Computed values

La2Zr3Zn2(11-20) surface (#160) (7.6 Å film) was studied in HSE06 hybrid DFT (remark: doubtful: it includes the strain energy of another functional's geometry), where its γ_surf equals 1.23 J/m2.
Sc2MoSi2(1 0 0) surface (#127) (6.7 Å film) was studied in r²SCAN+SOC (remark: doubtful: it includes the strain energy of another functional's geometry), where its γ_surf equals 2.34 J/m2.
Fe4Ni3(11-20) surface (#160) (3.7 Å film) was studied in r2SCAN meta-GGA, where its γ_surf equals 2.32 J/m2.
Within vdW-DF-cx, the (10-10) surface of TiRhP (P-62m) (10.8 Å film) (remark: doubtful: it includes the strain energy of another functional's geometry) is found to have a γ_surf of 2.76 J/m2.
Within PET-OMAD-S (machine-learned potential), hexagonal RhB(10-10) surface (11.6 Å film) is found to have a γ_surf of 2.68 J/m2.
SrCo2GeN(1 0 0) surface (#63) (7.8 Å film) was studied in r²SCAN+rVV10, where its γ_surf equals 1.76 J/m2.
Hf4Mn(1 1 0) surface (#87) (10.9 Å film) was studied in r²SCAN+rVV10, where its γ_surf equals 1.98 J/m2.
CuAsO4(1 1 0) surface (#109) (9.0 Å film) was studied in MACE-MPA-0+D3(BJ) (machine-learned potential), where its γ_surf equals 0.64 J/m2.
BaSrCa2Sb2O(1 0 0) surface (#107) (12.0 Å film) was studied in MS0 (remark: doubtful: it includes the strain energy of another functional's geometry), where its γ_surf equals 0.93 J/m2.
LaPdBi2(1 0 1) surface (#129) (8.4 Å film) was studied in DFT (PBEsol), where its γ_surf equals 0.75 J/m2.
Co3Pt(1 0 0) surface (#139) (9.0 Å film) was studied in r2SCAN meta-GGA (remark: doubtful: it includes the strain energy of another functional's geometry), where its γ_surf equals 2.23 J/m2.
Within r2SCAN meta-GGA, the (010) surface of PtSeTe (P21/m) (9.8 Å film) (remark: doubtful: it includes the strain energy of another functional's geometry) is found to have a γ_surf of 0.88 J/m2.